First-principles data

Crystal	Symmetry	Theory	a [Å]	c-axis lattice parameter [Å]	Crystallographic density Dx [g cm⁻³]	Average distance from each atom to its closest neighbor [Å]	Minimum distance between any two atoms [Å]
CaPd2In7	I4/mmm, tetragonal	r2SCAN	4.635	21.58	7.570	2.865	2.742